Ti8Al (space group I4/mmm), Hf substituting for Ti (next to 2 Al and 10 Ti), 1 in 24 | PET-OMat-S (machine-learned potential) | energy of substitution 0.19 eV
Sn3Ge3Se5Te (space group P1, #1), neutral Sn_Ge (next to 6 Se), relative to the pure elements, supercell of 36 atoms | r2SCAN+rVV10 (remark: doubtful: it includes the strain energy of another functional's geometry) | formation enthalpy -0.56 eV
VMo3 (010) (space group Immm, #71), slab thickness = 10.9 Å | DFT (PBEsol) | calculated VBM–CBM gap 0.00 eV
Hf3NiGe2 (001) (space group Pnma, #62), slab thickness = 10.2 Å | r2SCAN+rVV10 | calculated VBM–CBM gap 0.00 eV
Ba2ThAg2Se5 (010) (space group C2/m, #12), slab thickness = 6.5 Å | HISS | calculated VBM–CBM gap 1.92 eV
ZrSn3SSe7 (space group P1, #1) | GW (G0W0@r2SCAN) | calculated largest spacing between adjacent energy levels near the Fermi level 0.477 eV | calculated E_gap (HOMO-LUMO) 0.477 eV
Ga5N3As2 (space group C2, #5) | DFT (PBEsol) | V/N 15.1 A^3/atom
Y2BiTe (space group R-3m, #166), neutral V_Te, relative to the pure elements, supercell of 28 atoms | HSE06 hybrid DFT (remark: doubtful: it includes the strain energy of another functional's geometry) | formation enthalpy 4.01 eV
Cd3In2GeO8 (space group Cm, #8), neutral Li_i, 28-atom host supercell | HSE06 hybrid DFT | calculated largest spacing between adjacent energy levels near the Fermi level 1.585 eV | calculated E_gap (HOMO-LUMO) 0.000 eV
ScTaCr4 (space group F-43m, #216) | WC | electronic density of states near the Fermi level (within about 0.4 eV) 0.670 states/eV per atom
TiPd6Ni (space group P4/mmm, #123), neutral V_Pd (site 2 of 2), relative to the pure elements, supercell of 32 atoms | r2SCAN meta-GGA (remark: doubtful) | formation enthalpy 0.91 eV
CrTi2Te4 (110) (space group C2/m, #12), slab thickness = 10.8 Å | r2SCAN meta-GGA (remark: doubtful) | net spin moment 0.55 Bohr magnetons per atom
ordered W0.1Mo0.9 (110) (space group P4/mmm, #123), slab thickness = 6.6 Å | DFT (PBEsol) | surface energy 3.25 J m⁻²
SrCF (space group C2/m), (010) surface, 6.1 Å film | r2SCAN+rVV10 | electron affinity (EA) 0.80 eV
ScZrRh2 (110) (space group Fm-3m, #225), slab thickness = 9.1 Å | HSE06 hybrid DFT (remark: doubtful: it includes the strain energy of another functional's geometry) | surface energy 1.48 J m⁻²
ScPt2Zn (100) (space group I-4m2, #119), slab thickness = 7.6 Å | HSEsol | work function φ 4.26 eV
BaPdP (space group P2_13, #198), S_P, 1 of 16 replaced | HSE06 hybrid DFT | electronic density of states near the Fermi level (within about 0.4 eV) 0.335 states/eV per atom
Pd5Sn (10-10) (space group R32, #155), slab thickness = 4.2 Å | DFT (PBEsol) | work function φ 4.73 eV
CaH2PbO2Br2 (010) (space group Cm, #8), slab thickness = 9.7 Å | r2SCAN+rVV10 (remark: doubtful: it includes the strain energy of another functional's geometry) | surface energy 0.57 J m⁻²
Y6PtZn5 (space group Cmmm), (010) surface, 22.3 Å film | DFT (PBEsol) | surface energy 1.21 J m⁻²
Zr2TiPd3GeSi2 (space group Imm2, #44) | r2SCAN meta-GGA | V/N 18.2 A^3/atom
CaLa4N4 (001) (space group I4/m, #87), slab thickness = 10.5 Å | AM05 | work function φ 1.02 eV
KLiS (space group P6_3/mmc, #194), Bi_S, 1 of 8 replaced | DFT (PBEsol) | energy of substitution 3.71 eV
LaGaOSe2 (space group Pca21) | evGW0@r2SCAN | calculated largest spacing between adjacent energy levels near the Fermi level 2.955 eV | calculated E_gap (HOMO-LUMO) 2.955 eV